| Formula | System | Functional | Remark | Thermochemical threshold Eth(0 K) [eV] |
|---|---|---|---|---|
| gas-phase dissociative ionization e⁻ + GaMe(tBu) → GaMe⁺ + tBu + 2 e⁻ | - | CCSD(T)//ωB97X-D3(BJ) | not checked against measurements | 8.88 |
| gas-phase dissociative electron attachment e⁻ + Hf(NH2)2(NMe2) → Hf(NH2)2 + NMe2⁻ | - | CCSD(T)//ωB97X-D3(BJ) | not checked against measurements; the spin-orbit correction may lower a closed shell slightly too much | 3.22 |
| gas-phase dissociative electron attachment e⁻ + MgCl(OSiMe3) → Mg(OSiMe3)⁻ + Cl | - | PBE0-D3(BJ)//ωB97X-D3(BJ) | not checked against measurements | 3.29 |
| gas-phase dissociative ionization e⁻ + Hf(NMe2)3(OH) → Hf(NMe2)3 + OH⁺ + 2 e⁻ | - | PBE0-D3(BJ)//ωB97X-D3(BJ) | not checked against measurements | 18.55 |
| gas-phase dissociative electron attachment e⁻ + SiH2(OEt)2 → SiH2(OEt) + OEt⁻ | - | CCSD(T)//ωB97X-D3(BJ) | not checked against measurements | 3.45 |
| gas-phase dissociative ionization e⁻ + Si(nPr)Cl → Si(nPr)⁺ + Cl + 2 e⁻ | - | B2GP-PLYP-D3(BJ)//ωB97X-D3(BJ) | not checked against measurements | 11.13 |
| the gas-phase ion-pair formation e⁻ + SbOF3 → SbF3⁺ + O⁻ + e⁻ | - | r2SCAN-D4//ωB97X-D3(BJ) | not checked against measurements | 12.32 |
| gas-phase dissociative ionization e⁻ + Ti(MeCp)I3 → TiI3 + MeCp⁺ + 2 e⁻ | - | ωB97M-V//ωB97X-D3(BJ) | not checked against measurements; the double hybrid and the other functionals disagree; a ground state's spin is unsure | 11.17 |
| gas-phase dissociative ionization e⁻ + WCpH → WCp + H⁺ + 2 e⁻ | - | CCSD(T)//ωB97X-D3(BJ) | not checked against measurements; a ground state's spin is unsure; a structure keeps a stray imaginary mode | 17.13 |
| dissociative electron ionisation of an isolated IrOBr molecule giving neutral IrO, Br⁺ and 2 outgoing electrons | - | B2GP-PLYP-D3(BJ)//ωB97X-D3(BJ) | not checked against measurements; a ground state's spin is unsure | 15.37 |
| gas-phase ion-pair formation e⁻ + AuMe(NH3) → AuMe⁻ + NH3⁺ + e⁻ | - | B2GP-PLYP-D3(BJ)//ωB97X-D3(BJ) | not checked against measurements | 10.75 |
| gas-phase Ru(CO)⁺ production via e⁻ + Ru(C2H4)(CO) → Ru(CO)⁺ + C2H4 + 2e⁻ | - | ωB97M-V//ωB97X-D3(BJ) | not checked against measurements; unsure, as CCSD(T) disagrees; a ground state's spin is unsure | 8.70 |
| the gas-phase dissociative ionization e⁻ + BBr3(OMe2) → BBr3⁺ + Me2O + 2 e⁻ | - | ωB97M-V//ωB97X-D3(BJ) | not checked against measurements | 10.98 |
| the gas-phase dissociative electron attachment e⁻ + Si(CH2tBu)(OMe)3 → Si(CH2tBu)(OMe)2 + OCH3⁻ | - | ωB97M-V//ωB97X-D3(BJ) | not checked against measurements | 3.82 |
| gas-phase DEA process e⁻ + Ga(NH2) → Ga + NH2⁻ | - | CCSD(T)//ωB97X-D3(BJ) | not checked against measurements | 2.97 |
| the gas-phase ion-pair formation e⁻ + GaMe3(CO) → GaMe3⁻ + CO⁺ + e⁻ | - | PBE0-D3(BJ)//ωB97X-D3(BJ) | not checked against measurements | 14.29 |
| gas-phase dissociative ionization e⁻ + Ti(MeCp)F3 → Ti(MeCp)F2 + F⁺ + 2 e⁻ | - | r2SCAN-D4//ωB97X-D3(BJ) | not checked against measurements | 23.18 |
| dissociative electron attachment to gas-phase AgI yielding I⁻ and Ag | - | r2SCAN-D4//ωB97X-D3(BJ) | not checked against measurements | -0.58 |
| dissociative electron ionisation of an isolated GeOBr molecule giving neutral GeBr, O⁺ and 2 outgoing electrons | - | PBE0-D3(BJ)//ωB97X-D3(BJ) | not checked against measurements | 17.84 |
| gas-phase dissociative ionization e⁻ + SiCpF3 → SiF3⁺ + Cp + 2 e⁻ | - | PBE0-D3(BJ)//ωB97X-D3(BJ) | not checked against measurements | 12.59 |
| the gas-phase dissociative ionization e⁻ + BCl2(NMe2) → BCl(NMe2)⁺ + Cl + 2 e⁻ | - | B2GP-PLYP-D3(BJ)//ωB97X-D3(BJ) | not checked against measurements | 11.43 |
| gas-phase dissociative electron attachment e⁻ + FeCp(NH2) → FeCp⁻ + NH2 | - | PBE0-D3(BJ)//ωB97X-D3(BJ) | not checked against measurements | 2.89 |
| the gas-phase dissociative ionization e⁻ + Ti(MeCp)Cl3 → TiCl3⁺ + MeCp + 2 e⁻ | - | PBE0-D3(BJ)//ωB97X-D3(BJ) | not checked against measurements | 12.08 |
| gas-phase dissociative electron attachment e⁻ + HfCpMe3 → HfCpMe2⁻ + CH3 | - | B2GP-PLYP-D3(BJ)//ωB97X-D3(BJ) | not checked against measurements | 2.98 |
| gas-phase electron-impact dissociative ionization e + ZrHF2 → ZrHF⁺ + F + 2e | - | r2SCAN-D4//ωB97X-D3(BJ) | not checked against measurements | 14.02 |
| gas-phase dissociative ionization e⁻ + GeCl3(StBu) → GeCl3 + StBu⁺ (rearranged) + 2 e⁻ | - | B2GP-PLYP-D3(BJ)//ωB97X-D3(BJ) | not checked against measurements | 9.50 |
| gas-phase dissociative electron attachment e⁻ + pyrazine → C4H3N2 (SMILES [c]1cnccn1) + H⁻ | - | r2SCAN-D4//ωB97X-D3(BJ) | not checked against measurements | 3.66 |
| gas-phase dissociative electron attachment e⁻ + GeCl(NMe2) → GeCl + NMe2⁻ | - | B2GP-PLYP-D3(BJ)//ωB97X-D3(BJ) | not checked against measurements | 2.95 |
| dissociative electron ionisation of an isolated OCH2CF3 molecule giving neutral CF3CHO, H⁺ and 2 outgoing electrons | parent molecule: 2,2,2-trifluoroethoxyl radical | CCSD(T)//ωB97X-D3(BJ) | not checked against measurements | 14.57 |
| gas-phase dissociative electron attachment e⁻ + MoCl2(NMe2) → MoCl2⁻ + NMe2 | - | CCSD(T)//ωB97X-D3(BJ) | not checked against measurements | 1.07 |
| gas-phase dissociative ionization e⁻ + BH2Et → BH2⁺ + C2H5 + 2 e⁻ | - | B2GP-PLYP-D3(BJ)//ωB97X-D3(BJ) | not checked against measurements | 12.45 |
| the gas-phase dissociative electron attachment e⁻ + Ta(SiMe3)Cl4 → TaCl4⁻ + SiMe3 | - | B2GP-PLYP-D3(BJ)//ωB97X-D3(BJ) | not checked against measurements; a ground state's spin is unsure | 0.55 |